Simulation summary

formula & space group & case & functional & remark & surface energy γ [J/m^2] \\
\hline
rhombohedral MgLaSc2Pd4 intermetallic & R-3m, no. 166 & (11-20) surface plane, 4.6 Å slab & r2SCAN+D3(BJ)-ATM & doubtful: it includes the strain energy of another functional's geometry & 1.30 \\
rhombohedral WB2 (tungsten diboride) & R-3m, no. 166 & (10-11) surface plane, 12.3 Å slab & HSE06 & doubtful: it includes the strain energy of another functional's geometry & 3.05 \\
monoclinic NbK2Cl2Br4(001) surface & C2/m, no. 12 & 11.8 Å slab & r2SCAN & - & 0.09 \\
SrCu2SiS4 & I-42m & (100) surface, 9.2 Å film & PBEsol & - & 0.43 \\
tetragonal Ir4Ni intermetallic & I4/m, no. 87 & (100) surface plane, 11.9 Å slab & vdW-DF3-opt2 & doubtful: it includes the strain energy of another functional's geometry & 3.54 \\
orthorhombic strontium rhodium boride (SrRh2B2) & Fddd, no. 70 & (010) surface plane, 7.0 Å slab & r2SCAN & - & 1.61 \\
TaSi2C3 & I-4m2 & (100) surface, 9.5 Å film & r2SCAN & - & 1.89 \\
rhombohedral HfPd4Al3 intermetallic & R-3m, no. 166 & (11-20) surface plane, 8.8 Å slab & PBEsol & - & 1.45 \\
Zr2PtGe2 & P4/mbm & (100) surface, 9.8 Å film & optB88-vdW & doubtful: it includes the strain energy of another functional's geometry & 1.56 \\
tetragonal InBa2O3Cl(100) surface & P4/nmm, no. 129 & 8.4 Å slab & SevenNet-0 (machine-learned potential) & - & 0.58 \\
rhombohedral Ge5S2Se2Te(11-20) surface & R3m, no. 160 & 5.9 Å slab & LDA & doubtful: it includes the strain energy of another functional's geometry & 0.50 \\
orthorhombic GaIn4P4As(100) surface & Imm2, no. 44 & 4.1 Å slab & r2SCAN+D3(BJ) & - & 0.69 \\